Calculated properties

crystal  system  functional  remark  result
the reaction Ta(NH2)I3* → Ta(HI)(NH)I2* on N-terminated ε-TaN(10-11)  -  rev-vdW-DF2  this method puts whole depositions too far uphill  reaction energy at infinite separation of the adsorbed species 1.47 eV
conversion of the ring species cyclo[CH2CHCHCH2CHCHCHCH]* to cyclo[CH2CHCHCHCHCHCHCH]* with release of H* onto Cu(111)  -  optB88-vdW//rev-vdW-DF2  not checked against measurements  reaction energy at infinite separation of the adsorbed species -0.12 eV
reaction of adsorbed NH3 with adsorbed I to form adsorbed NH2 and adsorbed HI on the Al-terminated (110) facet of Al3Ti  -  rev-vdW-DF2  not checked against measurements  reaction energy at infinite separation of the adsorbed species 1.05 eV
a-SiC:H with 42 at.% H (modeled as Si40C44H60)  reaction Si-CH3 + HF → Si-F + CH4 of one molecule with one Si-CH3 bond, at one 1.85 Å bond picked for a low transition state, with the attacked Si bonded to 4 C, and the leaving C to 3 H and 1 Si at angles of 105°, 111° and 116° to the bond  r2SCAN+rVV10  this method missed its lab check on reaction energies; the glass is a bond-switching model  E(reacted glass) + E(gas-phase by-product) − E(pristine glass) − E(gas-phase reactant) -1.83 eV
C2H2* dissociation to CHC* + H* on the CoSi(100) surface exposing both Co and Si  -  RPBE//rev-vdW-DF2  not checked against measurements  reaction energy at infinite separation of the adsorbed species 0.45 eV
pristine Mo(110)  reaction [C6H6N]* + Mo(NtBu)2(NMe2)2 → NMe2* + [C6H6N]Mo(NtBu)2(NMe2)* (Mo(NtBu)2(NMe2)2 = bis(tert-butylimido)bis(dimethylamido)molybdenum) at a full inhibitor layer of aniline (bound by aniline → C6H6N* + ½ H2; 2.6 per nm²), less one molecule per cell,, 1.54 nm² cell  optB88-vdW//r2SCAN+rVV10  not checked against measurements  E(adsorbed products) − E(separated reactants) -1.88 eV
adsorbed SiH4 + adsorbed Cl → adsorbed SiH3 + adsorbed HCl on Si-terminated tetragonal WSi2(112)  -  RPBE//rev-vdW-DF2  not checked against measurements  reaction energy at infinite separation of the adsorbed species 0.65 eV
dissociation of adsorbed Mo(NH2)Cl5 into adsorbed Mo(NH2)Cl4 and Cl on Mo/N-terminated β-Mo2N(001)  -  RPBE//rev-vdW-DF2  this method puts whole depositions too far uphill  reaction energy at infinite separation of the adsorbed species -2.66 eV
SiOCH, modeled as methylated amorphous SiO2 with 2.8 Si-CH3 and 1.4 OH per nm²  reaction HexSH → C6H13S* + H* (by S-H scission, opening one of the surface's Si-O bonds; HexSH = hexanethiol), 1.45 nm² cell  HSE06-D3(BJ)//r2SCAN+rVV10  not checked against measurements; one patch of a glass that a learned potential made; the slab may have a lower form  E(adsorbed products) − E(separated reactants) 0.77 eV
Si4O5N2 in the amorphous state  reaction Si-O + NH3 → Si-NH2 + H-O of one molecule with one Si-O bond, at one 1.61 Å bond picked as typical, with the attacked Si bonded to 3 O and 1 N, and the leaving O to 2 Si at an angle of 149° to the bond  r2SCAN+rVV10  this method missed its lab check on reaction energies; a learned potential made the glass; other bonds change too  reaction energy relative to the gas-phase molecule and the pristine glass (negative = exothermic) 1.63 eV
amorphous TiO2 with 4.1 OH per nm²  reaction MoCl5 → MoCl4* + Cl* at a full inhibitor layer of bis(dimethylamino)dimethylsilane (bound by SiMe2(NMe2)2 + H* → SiC4H12N* + C2H7N; 2.0 per nm²), 1.46 nm² cell  optB88-vdW//r2SCAN+rVV10  not checked against measurements; in the adsorbed product the ligand only bridges to the surface; one patch of a glass that a learned potential made  E(adsorbed products) − E(separated reactants) -0.83 eV
Al(CH3)Br2 dissociation into AlBr2 and CH3 on the Al-terminated (110) surface of γ-TiAl  -  r2SCAN+rVV10//rev-vdW-DF2  this method puts whole depositions too far uphill; the slab's lower magnetic state isn't used  reaction energy at infinite separation of the adsorbed species 0.30 eV
*CHOH → *HCO + *H over Rh(111)  -  optB88-vdW//rev-vdW-DF2  not checked against measurements  reaction energy at infinite separation of the adsorbed species -0.49 eV
fluorine loss from adsorbed SiF2I (SiF2I* → SiFI* + F*) on the Ni/Si-terminated NiSi(010) slab with bulk axes b < a < c  -  rev-vdW-DF2  not checked against measurements  reaction energy at infinite separation of the adsorbed species -0.63 eV
hydrogen loss from adsorbed CH2NH (CH2NH* → CH2N* + H*) on the Mo/Si-terminated (110) slab of tetragonal MoSi2  -  optB88-vdW//rev-vdW-DF2  not checked against measurements  reaction energy at infinite separation of the adsorbed species -0.07 eV
non-crystalline HfO2 with 6.7 surface OH groups per square nanometer  reaction O-H* + HfCp2Cl2 → O-Hf(C5H5)Cl2* + CpH (HfCp2Cl2 = dichlorobis(cyclopentadienyl)hafnium) at a full inhibitor layer of acetylacetone (enol) (bound by Hacac + OH* → C5H7O2* + H2O; 3.3 per nm²), less one molecule per cell,, 1.19 nm² cell  r2SCAN+rVV10  not checked against measurements; one patch of a glass that a learned potential made  E(adsorbed products) − E(separated reactants) 0.70 eV; reaction energy from the separated reactants to the separated products 0.43 eV
reaction CO2* → CO* + O* on Al/Ni-terminated NiAl(110) precovered with 8.5 CO per nm²  0.94 nm² cell  RPBE//rev-vdW-DF2  not checked against measurements; the surface itself rearranges  reaction energy at infinite separation of the adsorbed species 0.48 eV
amorphous SiO2 with one OH group to six Si (modelled as Si36O75H6)  reaction Si-OH + NH3 → Si-NH2 + H2O of one molecule with one Si-OH bond, mean over 3 typical bonds  rev-vdW-DF2 on r2SCAN+rVV10 geometries  the same calculation in r2SCAN+rVV10 missed its lab check on reaction energies; the glass is a bond-switching model  E(reacted glass) + E(gas-phase by-product) − E(pristine glass) − E(gas-phase reactant) 0.44 eV
bare Ru(0001)  reaction MoCp2H2 → MoH(C5H5)2* + H* (MoCp2H2 = bis(cyclopentadienyl)dihydridomolybdenum), 1.01 nm² cell  optB88-vdW//r2SCAN+rVV10  not checked against measurements; a structure isn't fully relaxed  E(adsorbed products) − E(separated reactants) -2.19 eV
Al(CH3)2Cl* dissociation to Al(CH3)2* + Cl* on the Al3Sc(111) surface exposing both Al and Sc  -  RPBE//rev-vdW-DF2  this method puts whole depositions too far uphill  reaction energy at infinite separation of the adsorbed species -0.07 eV
MgSiO3 in the amorphous state  reaction Mg-O + HF → Mg-F + H-O of one molecule with one Mg-O bond, at one 2.03 Å bond picked for a low transition state, with the attacked Mg bonded to 5 O, and the leaving O to 1 Si and 2 Mg at angles of 132° and 134° to the bond  r2SCAN+rVV10  this method missed its lab check on reaction energies; a learned potential made the glass; other bonds change too; the search is unsure in glasses with a metal; the molecule falls apart with no barrier; the attacked bond doesn't fully break  reaction energy relative to the gas-phase molecule and the pristine glass (negative = exothermic) -1.42 eV
amorphous InGaZnO4 with 6.9 OH per nm²  reaction O-ZrCl3* + H2O → O-ZrCl2(OH)* + HCl (co-reactant's ligand exchange; following O-H* + ZrCl4 → O-ZrCl3* + HCl; the grafted Zr is bonded to one O and one OH of the surface), 1.16 nm² cell  r2SCAN+rVV10  not checked against measurements; one patch of a glass that a learned potential made; other bonds change too; the reference surface relaxed to a lower form  reaction energy from separated reactants to separated products 0.50 eV; reaction energy to the adsorbed product state, referenced to the separated reactants, before desorption 0.11 eV; desorption energy of the gas-phase product 0.38 eV
SiH3SiH2(ads) → SiH3(ads) + SiH2(ads) on CoSi2(111) with Si termination  -  RPBE//rev-vdW-DF2  not checked against measurements; a bond is so stretched that an adsorbate may be little more than its pieces  reaction energy at infinite separation of the adsorbed species -0.35 eV
NH2NH* dissociation to NHNH* + H* on the HfN(100) surface exposing both Hf and N  -  rev-vdW-DF2  not checked against measurements; the program warned about an electronic state  reaction energy at infinite separation of the adsorbed species -0.29 eV
Ir(111) with 1.0×10¹⁴ cm⁻² F adsorbed on the terrace  etch step *IrF4 + *F → IrF5(g) (the Ir is an adatom, and takes F from the terrace), 1.02 nm² cell  RPBE//r2SCAN+rVV10  not checked against measurements  ΔE_r to the lowest-energy adsorbed product found 0.13 eV
the reaction HCO* → CO* + H* on Si-terminated NbSi2(10-12)  -  r2SCAN+rVV10//rev-vdW-DF2  not checked against measurements  reaction energy at infinite separation of the adsorbed species -0.23 eV
conversion of SiH4* + Cl* into SiH3* + HCl* on the Si-terminated IrSi(011) slab (bulk cell with b < a < c)  -  rev-vdW-DF2  not checked against measurements  reaction energy at infinite separation of the adsorbed species -0.16 eV
bare TiN(100)  reaction MoOCl4 → MoOCl3* + Cl* at a full inhibitor layer of butylphosphonic acid (bound by BuPO3H2 → PC4H10O3* + ½ H2; 5.6 per nm²), less one molecule per cell,, 1.78 nm² cell  r2SCAN+rVV10  not checked against measurements; a product has no bond to the surface, and might desorb  E(adsorbed products) − E(separated reactants) -2.14 eV
AlFI2* dissociation to AlI2* + F* on the CoAl(110) surface exposing both Al and Co  -  optB88-vdW//rev-vdW-DF2  this method puts whole depositions too far uphill; an adsorbate has partly split; a bond is so stretched that an adsorbate may be little more than its pieces  reaction energy at infinite separation of the adsorbed species 0.98 eV
the reaction cyclo[C(CH2CH3)(SiCl)CHCHCHCH]* → (EtCp)* + SiCl* on Si-terminated NiSi2(111)  -  optB88-vdW//rev-vdW-DF2  not checked against measurements  reaction energy at infinite separation of the adsorbed species 0.14 eV
hydroxylated m-ZrO2(-111) surface (4.5 bridging OH/nm²)  reaction OH* + aniline → NHPh* + H2O, 1.33 nm² cell  optB88-vdW//r2SCAN+rVV10  not checked against measurements  E(adsorbed products) − E(separated reactants) -1.15 eV; reaction energy from the separated reactants to the separated products 0.01 eV; E_des of the gaseous product 1.16 eV
stepped Si(001)-2x1:H surface, SB steps, rebonded edge structure  reaction H* + H* → H2(g) (recombinative desorption) at the two atoms of the upper terrace's last dimer (Ge-H and Ge-H), 4.73 nm² cell  HSE06-D3(BJ)//r2SCAN+rVV10 with a CCSD(T) cluster correction  not checked against measurements  reaction energy with products at infinite separation 1.46 eV; ΔE_r to the adsorbed product state, prior to desorption 1.42 eV; desorption energy of the gas-phase product 0.04 eV